| formula | space group | case | functional | computed Kane energy at the minimum direct band gap [eV] |
|---|---|---|---|---|
| orthorhombic MgSiAsP | I2_12_12_1 | gap: HSE06, wavelength: 589, thickness: 500 | r2SCAN+rVV10 | 0.03 |